Simulation summary

Task: estimate the ωB97X-D3(BJ) result for gaseous HfCl3(NiPr2) (name: trichloro(diisopropylamido)hafnium).
Answer: zero-point vibrational energy 5.436 eV